DFT results

bare WC(0001), ending in W, ordered monolayer of the carboxylic acid C7H6O2 (R-COOH → RCOO* + ½ H2, R = phenyl)
functional: optB88-vdW on rev-vdW-DF2 geometries
remark: this kind of calculation missed its lab check; at one density or more, a carboxylate has bent over, and binds through its carbon too; at one density or more, a ring has leant over, and binds through its carbons
most favourable monolayer density in terms of energy per molecule (of 3.42, 3.9 and 4.55): 3.90 molecules/nm²

unmodified platinum (111), ordered monolayer of the thiol C12H23F3S (R-SH → RS* + ½ H2, R = 12,12,12-trifluorododecyl)
functional: BEEF-vdW on rev-vdW-DF2 geometries
remark: this kind of calculation missed its lab check
most favourable monolayer density in terms of energy per molecule (of 3.75, 4.28 and 5): 3.75 molecules/nm²

bare Nb(110), ordered monolayer of the carboxylic acid C19H38O2 (R-COOH → RCOO* + ½ H2, R = octadecyl)
functional: BEEF-vdW on rev-vdW-DF2 geometries
remark: this kind of calculation missed its lab check; at one density or more, a carboxylate has bent over, and binds through its carbon too
most favourable monolayer density in terms of energy per molecule (of 3.72, 4.34 and 5.21): 3.72 molecules/nm²

unmodified tantalum (110), ordered monolayer of the amine C6H7N (R-NH2 → RNH2*, R = phenyl)
functional: rev-vdW-DF2
remark: this kind of calculation missed its lab check; at one density or more, not every molecule is bonded to the surface; at one density or more, a ring has leant over, and binds through its carbons
most favourable monolayer density in terms of energy per molecule (of 3.72, 4.35 and 5.21): 3.72 molecules/nm²

bare GeO2(110) in the rutile structure, ordered monolayer of the sulfonic acid C18H38O3S (R-SO3H → RSO3* + H*, R = octadecyl, H* on a surface anion)
functional: BEEF-vdW on rev-vdW-DF2 geometries
remark: this kind of calculation missed its lab check; sensitive to the slab's thickness; at one density or more, not every molecule is bonded to the surface; at one density or more, protons moved, so the layer isn't quite the equation's product
most favourable monolayer density in terms of energy per molecule (of 2.8, 3.74 and 4.2): 2.80 molecules/nm²